{"compound": "Au₅Ni₁₃Li₂", "space_group": "I4̄, #82", "system": "large pair separation", "method": "GGA-PBEsol", "shortest Li···Li pair distance d_min [angstrom]": 4.464}
{"compound": "InHg₂AgS₄", "space_group": "Cm, #8", "method": "LDA", "remark": "doubtful: it includes the strain energy of another functional's geometry", "ΔE_f [eV atom⁻¹]": -0.33}
{"compound": "Ti₃TaC₄", "space_group": "Pm3̄m, #221", "method": "WC", "near-Fermi-level density of states (DOS, window half-width ≈ 0.4 eV) [states/eV per atom]": 0.264}
{"compound": "AlGa₂InN₂P₂", "space_group": "P1, #1", "method": "GGA-PBEsol", "remark": "doubtful: it relaxed to a cell whose proportions differ from the given one's by over 8%", "ΔE_f [eV atom⁻¹]": -0.28}
{"compound": "W3Ni2Al3", "space_group": "P-62m", "method": "HSE06", "near-Fermi-level density of states (DOS, window half-width ≈ 0.4 eV) [states/eV per atom]": 0.592}
{"compound": "Cu8Sb", "space_group": "I4/mmm", "system": "neutral Cu vacancy (next to 11 Cu and 1 Sb), 27-atom cell", "method": "HSE06", "near-Fermi-level density of states (DOS, window half-width ≈ 0.4 eV) [states/eV per atom]": 0.237}
{"compound": "orthorhombic perovskite GaYO₃", "system": "(100) slab, 8.3-Å-thick slab", "method": "r2SCAN+D3(BJ)-ATM", "E_surf [J/m2]": 1.62}
{"compound": "Ti₅Mg", "space_group": "P6̄m2, #187", "system": "(112̄0) slab, 5.8-Å-thick slab", "method": "r2SCAN+rVV10", "WF [eV]": 3.40}